Calculated properties

With r2SCAN+rVV10 on rescaled rev-vdW-DF2 geometries, we obtain for S diffusion away from the bulk at the Si-terminated CoSi2(111) surface (2.0 × 10¹⁴ S atoms/cm², migration from the most favorable site 2.58–5.16 Å deep to the most favorable one no deeper than 2.58 Å) (remark: not checked against measurements; the thin clean slab is slightly more stable with its upper planes slid; metastable, as a structure with a displaced host atom lies over 1 eV lower; the saddle leads to a state with a displaced host atom; not the effective barrier, as the route passes a lower minimum that would trap the atom) an energy of the saddle point relative to the starting site, without zero-point energy of 0.19 eV. Calculations on inward diffusion of O at the Ir(100) surface (1.7 O atoms/nm², from its most stable site up to 2.15 Å deep to that 2.15 to 4.3 Å deep) with BEEF-vdW on rescaled rev-vdW-DF2 geometries (remark: not checked against measurements; the real surface reconstructs, unlike this one; the saddle leads to a state with a displaced host atom; not the effective barrier, as the route passes a lower minimum that would trap the atom) yield an energy of the saddle point relative to the starting site, without zero-point energy of 1.70 eV.